Simulation summary

| Crystal | Symmetry | Case | Theory | Remark | Result |
|---|---|---|---|---|---|
| AlAs (aluminium arsenide) | F-43m, cubic | uniaxial tension along [100] superimposed on a constant hydrostatic tensile stress of 2 GPa, other stress components relaxed, stress and strain relative to the hydrostatic state | r2SCAN | - | true stress at 15% tensile strain 13.8 GPa; true stress at 17.5% tensile strain 16.0 GPa; true stress at 20% tensile strain 18.1 GPa; true stress at 22.5% tensile strain 19.9 GPa; true stress at 25% tensile strain 21.4 GPa; true stress at 27.5% tensile strain 22.6 GPa |
| N in-diffusion at Al-terminated Al3Ti(110) | - | θ_N = 10.0 nm⁻² (7 atoms/cell), least-bound adatom, IS: lowest on-surface minimum, FS: lowest subsurface minimum at depth ≤ 2.15 Å, rest of the adlayer still adsorbed | rev-vdW-DF2 | not checked against measurements; the layer reconstructs the surface, and other reconstructions may be lower; metastable, as a structure with a displaced host atom lies over 1 eV lower; the highest saddle may be that of a move along the surface; the saddle leads to a state with a displaced host atom; not the effective barrier, as the route passes a lower minimum that would trap the atom | energy of the saddle point relative to the starting site, without zero-point energy 0.35 eV |